Calculated properties

rhombohedral SrMoF6 (R-3, #148) was studied in r2SCAN+U shifted to the HSE06 gap, where its computed E_onset − Eg equals 3.23 eV, its direct optical absorption onset E_onset at 10 μm⁻¹ equals 5.79 eV, its coefficient of direct absorption for 589 nm light equals 0.00 per μm and its photovoltaic efficiency limit of a 0.5 μm film from direct optical transitions equals 1.3 %. monoclinic Pt2GaSi (P2_1/m, #11) was studied in r²SCAN, where its formation energy from the elements equals -0.75 eV/atom. Within r2SCAN+rVV10 shifted to the HSE06 gap, orthorhombic KMnPuS3 (Cmcm, #63) is found to have a RI (long-wavelength limit) of 2.20, an electronic part of the relative permittivity (εel) of 4.82, a real part of the complex refractive index at 589 nm of 2.32, a long-wavelength Δn of 0.257, an optical birefringence at 589 nm of 0.360 and a direct optical absorption onset E_onset at 1 μm⁻¹ of 2.62 eV. Within r²SCAN, hexagonal La23Mg4Rh7 (P6_3mc, #186) is found to have a nearest-neighbour bond length d(La–Rh) of 2.84 Å, a nearest-neighbour Mg–Mg distance of 3.18 Å and a nearest-neighbour bond length d(La–Mg) of 3.49 Å. Within r²SCAN, trigonal KTcF6 (P312, #149) is found to have a Tc magnetic moment of 1.10 μ_B and a F magnetic moment of 0.05 μ_B. Within r²SCAN, Mg4ZrAu5 (P4/mmm) is found to have an elastic tensor component C11 of 123 GPa, an elastic tensor component C12 of 83.7 GPa, an elastic tensor component C13 of 87.4 GPa, an elastic tensor component C33 of 126 GPa, an elastic tensor component C44 of 60.9 GPa and an elastic tensor component C66 of 53.3 GPa. Within r²SCAN, hexagonal YPd2Al (P6_3/mmc, #194) is found to have an Y 4d PDOS at EF (states/eV/Y atom) of 0.68, a Pd 4d PDOS at EF (states/eV/Pd atom) of 0.15 and an Al 3p PDOS at EF (states/eV/Al atom) of 0.75. Within r²SCAN, tetragonal Zr5Fe4Ru (P4/mmm, #123) is found to have a G of 63.8 GPa, a modulus of elasticity in tension of 166 GPa, a negative ratio of transverse to axial strain of 0.30, a crystallographic density Dx of 7.90 g/cm3, a bulk modulus of elasticity of 140 GPa and a universal elastic anisotropy (AU) of 0.96. orthorhombic BiMoO4 (Pnc2, #30) was studied in r2SCAN+U, where its B/G equals 2.63, its P-wave velocity VP equals 4.67 km s⁻¹, its transverse acoustic velocity equals 2.34 km s⁻¹, its mean sound speed equals 2.63 km s⁻¹, its Debye temperature TD equals 332 K and its lower limit of lattice thermal conductivity equals 0.94 W/(m K). Within r²SCAN, orthorhombic ScCo2GaC (Cmcm, #63) is found to have a nearest-neighbour bond length d(Co–C) of 1.71 Å, a nearest-neighbour bond length d(Co–Ga) of 2.35 Å and a nearest-neighbour bond length d(Sc–C) of 2.50 Å. Within r²SCAN, tetragonal NbV2Ga4 (I4/mmm, #139) is found to have a magnitude of e²qQ/h at the V site of 4.69 MHz, a highest zero-field quadrupole resonance frequency of the V nuclei of 1.00 MHz, an electric field gradient Vzz at Ga of -5.85 ×10²¹ V/m², an asymmetry parameter η of the Ga EFG tensor of 0.54, a magnitude of e²qQ/h at the Ga site of 24.2 MHz and a highest zero-field quadrupole resonance frequency of the Ga nuclei of 12.7 MHz. Within r²SCAN, tetragonal ErBi2O4Cl (P4/mmm, #123) is found to have a K0 of 80 GPa.